* clean AlN(000-1) surface with aluminum adatoms in a (2×2) arrangement, reaction N2H4(g) → N2H3* + H* (dissociative adsorption; N2H3 goes to the Al adatom and H to the N rest atom) at an adatom and the nearest rest atom (bare Al and bare N), 1.00 nm² cell: transition-state theory on RPBE//r2SCAN+rVV10 (remark: r2SCAN+rVV10 missed its lab check on barriers) log₁₀ of the first-order rate constant for reaction from the adsorbed state, in s⁻¹, at 1100 °C 10.9, log₁₀ of the first-order rate constant for reaction from the adsorbed state, in s⁻¹, at 1350 °C 11.1, log₁₀ of the first-order rate constant for reaction from the adsorbed state, in s⁻¹, at 1600 °C 11.3
* Se-substituted BAs (F-43m, As-site dopant fraction 3.12%, dopant concentration 1.1×10²¹ cm⁻³), periodic array of neutral dopants, at the undoped r2SCAN lattice, no spin-orbit coupling: HSE06 on r2SCAN geometries (remark: not checked against measurements) free electrons per dopant 1, calculated energy gap of the pure host crystal 1.820 eV
* zinc-blende SiGe (F-43m), Pd on Si's site, an ordered alloy, charge -1, spin 1/2, about C1 symmetry, nucleus: Ge with 4 Si at 2.40 to 2.41 Å, 6.13 Å from the atom with the most spin: r2SCAN on HSE06 geometries (remark: not the lowest state that a search found; the ground state is unsure; sensitive to the k-mesh) local spin population from Voronoi analysis 0.029 electrons
* clean NiAl(110) surface, ordered monolayer of the carboxylic acid C13H23F3O2 (R-COOH → RCOO* + ½ H2, R = 12,12,12-trifluorododecyl), 3.46 molecules per nm², 2 per cell: optB88-vdW on rev-vdW-DF2 geometries (remark: this kind of calculation missed its lab check; such changes were mostly too negative; noisy by about 0.05 eV) work function shift ΔΦ on coating -0.93 eV
* splitting of Si(OH)3-Si(GeH3)3 (a cluster standing in for SiGe) at its Si-Si bond by HF in water, 3 further explicit waters, etchant at 1 mol/L, associative path: r2SCAN-D4/SMD//B3LYP-D4 (remark: this method missed its lab check) ΔGPC relative to isolated reactants (T = 25 °C) -94.4 kJ mol⁻¹
* free-standing (211) slab of antipolar orthorhombic (Pbca) HfO2 with 5 cation layers, indexed on a 10.0 × 5.2 × 5.0 Å cell, at +3% biaxial strain, bare: PBEsol on r2SCAN+rVV10 geometries (remark: not checked against measurements; it may have no barrier to the lower form; only metastable) E_surf (mean of both faces, relative to the equally strained crystal) 1.38 J m-2, relative energy (unstrained monoclinic P21/c bulk taken as zero) 520.0 meV per cation, absolute difference in E_vac between the top and bottom surfaces 0.63 eV
* beta-Ga2O3 (C2/m), Al on Ga's site next to Li on Ga's site, charge 0, spin 1, on the Ga site with 4 O at a mean 1.84 Å and the Ga site with 6 O at a mean 2.00 Å, about C1 symmetry, nucleus: Al with 6 O at 1.88 to 1.99 Å, part of the defect, 3.65 Å from the atom with the most spin: r2SCAN on HSE06 geometries aluminum-27 nuclear quadrupole coupling eQV_zz/h 2.56 MHz, local spin population from Voronoi analysis -0.007 electrons
* amorphous oxide with a metal composition of In:Ga:Zn = 2:3:1, H atom (neighbours Ga at 1.52 Å (which has 3 O), In at 2.14 Å (5 O); nearest O at 2.40 and 2.44 Å; H at 2.24 Å) at an O vacancy holding two H (charge 0; as two H on metals; the missing O was bonded to 2 In and 2 Ga; nearest metals Ga at 2.2 Å, In at 2.3 Å, In at 2.4 Å, Ga at 2.5 Å and In at 3.4 Å): LAK on r2SCAN geometries (remark: such values missed their lab check, which had only other elements; a learned potential made the glass) ²H quadrupole coupling C_Q (eQV_zz/h) 0.112 MHz, EFG tensor asymmetry 0.06
* (101) surface of α-cristobalite SiO2 with a single-silanol density of 4.9 nm⁻², C atom (in C7H11Ru; bonded to H, 2 C and Ru) of the adsorbed product of the step O-H* + Ru(EtCp)(dmpd) → O-Ru(dmpd)* + EtCpH (dmpd = 2,4-dimethylpentadienyl), coverage 0.61 per nm²: HSE06 ΔSCF on r2SCAN+rVV10 geometries (remark: not checked against measurements; the product may have lower forms) core-level C 1s binding-energy shift (relative to C bonded to H, 2 C and Ru in gaseous Ru(EtCp)(dmpd), C-C 1.43 Å, C-Ru 2.22 Å) 0.90 eV
* C absorbed interstitially just under the (0001) surface of Ti, 1.9 C atoms/nm², most stable site 2.15 to 4.3 Å deep: rev-vdW-DF2 (remark: magnetic, but relaxed without spin) C height above the topmost atoms of the clean surface -3.32 angstrom, shortest C–Ti distance 2.09 angstrom, partial charge on C from Bader analysis -2.00 e
* Ti–N bond cleavage in Ti(OH)3-NHTi(OH)3 (a cluster model of an oxidized titanium nitride surface) by H2SO4 in aqueous solution, 3 further explicit waters, etchant at 1 mol/L, its parts already together, a path on which the metal first binds the new group: ωB97M-V/SMD//B3LYP-D4 (remark: this method missed its lab check; includes the metal's uptake of water; the metal may hold too few waters; forms with a further bridge, which can be much lower, were left out) ΔGPC relative to isolated reactants (T = 25 °C) -155.1 kJ mol⁻¹
* gaseous Fe(dmbd)(CO)3, name: tricarbonyl(2,3-dimethylbutadiene)iron: binary-encounter-Bethe (BEB) theory on G0W0 levels//ωB97X-D3(BJ) (remark: not checked against measurements) electron-impact ionisation rate coefficient for Maxwellian electrons at kT = 2 eV 8.2e-16 m³/s, electron-impact ionisation rate coefficient for Maxwellian electrons at kT = 3 eV 5.6e-15 m³/s, electron-impact ionisation rate coefficient for Maxwellian electrons at kT = 5 eV 3.5e-14 m³/s, electron-impact ionisation rate coefficient for Maxwellian electrons at kT = 10 eV 1.8e-13 m³/s
* reaction MoCp(CO)2(NO)* → Mo(CO)2(NO)* + (Cp)* on Mo(321) precovered with 10.8 H per nm², 1.67 nm² cell: RPBE//rev-vdW-DF2 (remark: the barrier may be far too high, as the path may not begin at the reactant's lowest pose; only an estimate, as no saddle converged) saddle-point energy with respect to the gaseous reactant 1.20 eV
* dissociation of adsorbed Si3H8 into adsorbed SiH3SiH2SiH2 and adsorbed H on the Si-terminated (011) surface of IrSi (b < a < c setting) precovered with 8.9 Cl per nm², 1.57 nm² cell: rev-vdW-DF2 (remark: this method missed its lab check on clean surfaces' barriers; the saddle has no imaginary mode on a rigid slab; DFT didn't follow the whole path) reaction barrier measured from the adsorbed reactant 0.32 eV, reverse activation energy relative to the separately adsorbed products 1.64 eV
* ZnInGaO4 (R3m), substitutional tungsten on the indium site, ordered model, charge +2, 1 unpaired electron, no free-carrier scattering, 1e20 defects/cm³: PBEsol (partly with r2SCAN force constants) + T-matrix and Boltzmann transport (remark: the same calculation in r2SCAN missed its lab check on dopants that give free carriers; leaves out scattering by the defect's spin or reorientation; the change in the bonds probably reaches beyond the atoms calculated; the real, disordered material conducts heat much less well; sensitive to a small gap between the defect's levels) avg. phonon-defect scattering rate (ΔM only, f = 0.5 THz) 0.0065 ns⁻¹, avg. phonon-defect scattering rate (ΔM only, f = 1 THz) 0.12 ns⁻¹, avg. phonon-defect scattering rate (ΔM only, f = 1.5 THz) 0.79 ns⁻¹, avg. phonon-defect scattering rate (ΔM only, f = 2 THz) 10 ns⁻¹, avg. phonon-defect scattering rate (ΔM only, f = 3 THz) 15 ns⁻¹, avg. phonon-defect scattering rate (ΔM only, f = 4 THz) 21 ns⁻¹
* Au (Fm-3m), free-standing 0.71 nm thick (111) film, 3 atomic layers, with 6.8 Cl atoms/nm² adsorbed in an ordered layer on the top face: PBEsol on rescaled r2SCAN geometries (remark: not checked against measurements; the adsorbed atoms are so close that they probably repel and overlap) adsorption energy per Cl atom relative to ½ Cl2 (negative = bound, no ZPE) -0.62 eV
* c-BN, complex of hydrogen at an interstitial site and substitutional magnesium on the boron site, in its lowest form at each charge: HSE06 (remark: not checked against measurements) formation energy relative to the unstrained crystal at -1.5% hydrostatic volume strain, defect charge 0 464 meV, formation energy relative to the unstrained crystal at +1.5% hydrostatic volume strain, defect charge 0 -455 meV, change in defect formation energy at -2% biaxial strain in the (001) plane, most favorable orientation, charge state 0 949 meV, change in defect formation energy at +2% biaxial strain in the (001) plane, most favorable orientation, charge state 0 -959 meV, E_form(ε = -1%) − E_form(ε = 0), uniaxial σ ∥ [110], q = 0, lowest-energy orientation 218 meV, E_form(ε = +1%) − E_form(ε = 0), uniaxial σ ∥ [110], q = 0, lowest-energy orientation -263 meV
* 2H-WSe2:Te (P63/mmc, [Te] = 6.7×10²⁰ cm⁻³, 2.08% of Se sites), bulk layered crystal, periodic array of neutral dopants, at the undoped r2SCAN+rVV10 lattice, no spin-orbit coupling: TASK on r2SCAN+rVV10 geometries (remark: not checked against measurements) M_rms·V_cell for dopant scattering of electrons (q = 0.64 Å⁻¹, states 0.01 eV from Ec) 14 eV Å³
* amorphous Ga-Zn oxide (Ga:Zn = 1:5), O atom (bonded to 4 Zn at 1.88 to 2.05 Å), defect-free, quenched sample 5: LAK on r2SCAN geometries (remark: such values missed their lab check; a learned potential made the glass) ¹⁷O C_Q 2.68 MHz
* tetragonal SrTiO3, substitutional platinum on the titanium site, charge -1, spin 1/2, about C1 symmetry, nucleus: O with 1 Ti at 1.92 Å, 1 Pt at 2.00 Å and 4 Sr at 2.63 to 2.90 Å, 2.0 Å from the atom with the most spin: r2SCAN on HSE06 geometries (remark: some of the distortion may be the host's own; in a test radical the isotropic part was over 25% off the all-electron value) isotropic ¹⁷O HFCC -13.3 MHz, anisotropic ¹⁷O hyperfine coupling constant b (A∥ = a + 2b) -2.16 MHz
* amorphous In-Ga oxide (In:Ga = 1:1), O atom (bonded to 3 In; 3.98 Å from the defect) at interstitial H (charge +1; as a hydroxyl; nearest metals Ga at 2.4 Å, In at 2.6 Å, In at 2.6 Å, In at 2.7 Å and In at 2.9 Å): LAK on r2SCAN geometries (remark: such values missed their lab check; a learned potential made the glass) ¹⁷O C_Q 5.54 MHz
* germanium-doped wurtzite Zn0.67Mg0.33O (4.17% of the cation sites) with 4.17% compensating cation vacancies, stress-free, one quasi-random Zn28Mg16Ge2O48 cell, lowest unconstrained path found for polarization reversal in 48 formula units: PBEsol (remark: not checked against measurements) energy barrier to polarisation reversal, ΔEb 24.8 meV per formula unit
* HfO2 (Pca2₁) doped with Sn at 6.25% of the cation sublattice, (001) film at 0% biaxial strain, one quasi-random Hf30Sn2O64 cell, single domain, axis 1 the long one and 3 along the polarization as counted from fluorite: r2SCAN (remark: not checked against measurements) effective d33 of a film clamped by its substrate, along the film normal -4.12 pm/V
* reaction SiHCl3* → SiCl3* + H* on Ni-terminated δ-Ni2Si(100) (axes b < a < c) precovered with 2.9 PF3 per nm², 1.05 nm² cell: r2SCAN+rVV10//rev-vdW-DF2 (remark: the same calculation in rev-vdW-DF2 missed its lab check on clean surfaces' barriers; the layer rearranges into a higher form than its reference, and a lower one may exist; an adsorbed state may be short-lived; it may split as it lands) reaction barrier measured from the adsorbed reactant 0.05 eV
* initially clean Cu(111) with 9.1 Cl atoms added per nm², recoil ejection of Cu from the surface, kick along the outward normal to the Cu atom, which has 9 Cu-Cu and 3 Cu-Cl bonds to the surface and lies 1.60 Å below the highest atom, 0.66 nm² cell at 0 K, one trajectory after a recoil of 7.485 eV: r2SCAN molecular dynamics force pulling the Cu atom back toward the surface at 87.12 fs 1.97 eV/Å, force pulling the Cu atom back toward the surface at 105.53 fs 1.74 eV/Å, force pulling the Cu atom back toward the surface at 123.95 fs 1.45 eV/Å, force pulling the Cu atom back toward the surface at 150.29 fs 0.88 eV/Å, force pulling the Cu atom back toward the surface at 181.55 fs 0.37 eV/Å
* 4-layer GaSe with AbbA CaaC AbbA BccB stacking, sites lettered from the bottom, anions in capitals: rev-vdW-DF2 with spin-orbit coupling (remark: not checked against measurements) layer-resolved CBM weight (layer 1, numbered bottom to top) 22 %, layer-resolved CBM weight (layer 2, numbered bottom to top) 30 %, layer-resolved CBM weight (layer 3, numbered bottom to top) 28 %, layer-resolved CBM weight (layer 4, numbered bottom to top) 20 %
* reaction Al(CH3)3* → Al(CH3)2* + CH3* on Al-terminated RuAl(100) precovered with 2.5 Me-amd per nm², 1.61 nm² cell, Me-amd: N,N'-dimethylacetamidinate: harmonic transition-state theory on r2SCAN+rVV10//rev-vdW-DF2 (remark: the same calculation in rev-vdW-DF2 missed its lab check on clean surfaces' barriers; the layer rearranges into a higher form than its reference, and a lower one may exist; any barrier to entering the layer is left out) base-10 logarithm of the reaction probability per incident gas molecule at 300 °C, if not blocked by the layer -5.8
* Ca5Sn4O13 (Cmc21): r2SCAN+rVV10 with PBEsol's Born charges and ε∞ (remark: not checked against measurements) static relative permittivity (at 0 K) 14.6
* diffusion of the interstitial F along the (211) twin boundary in C11b WSi2: PBEsol (remark: not checked against measurements; some host atoms leave their sites in the lowest form) migration energy along [1-20] 1.25 eV, migration energy along [21-5] 1.25 eV, lowest activation energy for migration along the boundary minus that in the bulk 0.95 eV, migration barrier in the easiest direction minus the bulk's, plus the segregation energy -2.16 eV
* thermal ALD of IrAl on Al/Ir-terminated IrAl(110) from Ir(acac)(CO)2, then AlH3(N(CH3)3), doses: 10 Pa for 2 s then 100 Pa for 10 s, with 5 s purges, acac: acetylacetonate: a mean-field microkinetic model on r2SCAN+rVV10//rev-vdW-DF2 (worse than guessing on published processes) (remark: this model missed its lab check; growth from the precursor alone may be false; the model has no sink for the precursor's carbon, so any that stays limits growth; the cycles deposit an excess of the co-reactant's metal, with solid AlN favoured; the co-reactant alone keeps depositing its own metal) net Ir loading per cycle at T = 400 °C 0.043 atoms/nm²
* (100) face of cubic TaN carrying 5.2 adsorbed hydrogen atoms per nm², with no adsorbates beforehand, reaction H(g) → H(surface), 0.77 nm² cell: r2SCAN+rVV10 (remark: not checked against measurements; r2SCAN+rVV10's magnetism here may be an artefact; the slab may be too thin; the starting surface has a lower form) mean energy of reaction for building up this coverage from zero -2.74 eV
* amorphous InGaO_x (In/Ga = 1/2), O atom (bonded to 2 In and 1 Ga; 3.83 Å from the defect) at an O vacancy (charge +2; the missing O was bonded to 2 In and 2 Ga; nearest metals Ga at 2.3 Å, In at 2.4 Å, Ga at 2.4 Å, In at 2.4 Å and Ga at 3.3 Å): r2SCAN (remark: such values missed their lab check; a learned potential made the glass) ¹⁷O C_Q 5.81 MHz, EFG tensor asymmetry 0.22